{"formula": "Li2MgGeSe2S2", "sg": "C2", "xc": "B3PW91", "energy of mixing ΔE_mix (reference states: Li₂MgGeS₄ and Li₂MgGeSe₄, both in space group I-4) [meV/atom]": 5.266}